First-principles data

With MACE-MPA-0 (machine-learned potential), we obtain for La3ScO6 (R3) a C44 of 32.96 GPa, a Poisson's ratio from the Hill-averaged bulk and shear moduli of 0.300, a vL (polycrystal) of 5.423 km/s, a shear sound speed (polycrystalline) of 2.898 km/s and a Debye temperature derived from elastic moduli of 368.9 K.